DFT results

Crystal & Symmetry & Case & Theory & Remark & Result \\
\hline
Ba$_6$Sr$_2$Pd & Fm$\bar{3}$m, cubic & neutral $\mathrm{Sr_{Ba}}$, 36-atom cell, from the pure elements & PET-OMat-S+D3(BJ) (machine-learned potential) & - & defect formation energy 0.0 eV \\
Co3Ni & Pmmn & - & rev-vdW-DF2 & - & density of states within about 0.2 eV of the Fermi level 0.722 states/eV per atom; spin polarisation near the Fermi level -56.38 %; largest spin moment on one atom 1.606 μB \\
ordered Cd$_{0.75}$Zn$_{0.25}$Se$_{0.75}$Te$_{0.25}$ (010) & Cm, monoclinic & 8.6 Å film & HSE06 & - & electron affinity 3.8 eV \\
Zr$_2$TiN (010) & Immm, orthorhombic & 6.1 Å film & vdW-DF-C09 & - & work function 2.8 eV \\
K$_2$SCl$_4$Br$_2$ (101) & I4/m, tetragonal & 22.7 Å film & LDA & - & ionization energy 6.5 eV \\
ScNi2Si & P63/mmc & - & AM05 & - & density of states within about 0.4 eV of the Fermi level 0.528 states/eV per atom \\
L12 TaRh$_3$ (111) & - & 17.8 Å film & vdW-DF3-opt1 & - & work function 5.2 eV \\
KHg$_2$AlS$_4$ & I222, orthorhombic & neutral $\mathrm{Hg_{Al}}$, 32-atom cell & r²SCAN+rVV10 & - & net spin moment of the cell 0.958 μB; largest spin moment on one atom 0.135 μB \\
MoIr2Al8 & Immm & neutral O interstitial, 44-atom cell, from the pure elements & r²SCAN+rVV10 & - & defect formation energy -3.1 eV \\
Hf$_2$CoAu (010) & P2$_1$/m, monoclinic & 8.3 Å film & LDA & - & density of states within about 0.2 eV of the Fermi level 0.780 states/eV per atom \\
Ca4AgAu2Bi & R-3m & - & HSE06 & - & bulk modulus 37 GPa \\
MgPtGa3 & I4mm & (100) surface, 3.8 Å film & WC & - & density of states within about 0.2 eV of the Fermi level 0.461 states/eV per atom \\
AuSn4Sb & C2/c & (001) surface, 11.8 Å film & HISS & doubtful: it includes the strain energy of another functional's geometry & surface energy 0.4 J/m2 \\
Hf$_4$CN & Cmmm, orthorhombic & $\mathrm{Ta_{Hf}}$ (next to 2 C and 1 N), 1 in 16 & mBEEF & doubtful: it includes the strain energy of another functional's geometry & substitution energy 0.4 eV \\
KAuSe (010) & Cmcm, orthorhombic & 8.1 Å film & optPBE-vdW & - & calculated smallest direct gap 1.842 eV \\
SrMg$_2$Au & Cmcm, orthorhombic & $\mathrm{La_{Sr}}$, 1 in 8 & WC & doubtful: it includes the strain energy of another functional's geometry & substitution energy 0.0 eV \\
ordered Ga$_{0.4}$Al$_{0.6}$P$_{0.2}$As$_{0.8}$ & R3m, rhombohedral & - & r2SCAN & - & hole mass (harmonic mean over directions) 0.239 m_e \\
scheelite lithium lutetium fluoride & - & - & WC & doubtful: it includes the strain energy of another functional's geometry & energy of formation -3.8 eV/atom \\
BaCu2In & R-3m & Cd substituting for In, 1 in 8 & MACE-MPA-0 (machine-learned potential) & - & substitution energy 0.4 eV \\
WPd4 & R-3m & (10-11) surface, 7.1 Å film & HSE06 & - & calculated band gap 0.0 eV \\
TaW3 & Immm & - & MACE-MPA-0 (machine-learned potential) & - & bulk modulus 345 GPa \\
Au4CuGa & Cmmm & (100) surface, 8.3 Å film & PBEsol & - & surface energy 1.1 J/m2 \\
La$_2$PtAs$_2$ & P6$_3$/mmc, hexagonal & - & PBEsol & - & density of states within about 0.4 eV of the Fermi level 0.265 states/eV per atom \\
LaPdAg$_2$In$_4$ & R$\bar{3}$m, rhombohedral & - & OFR2 & - & density of states within about 0.2 eV of the Fermi level 0.445 states/eV per atom \\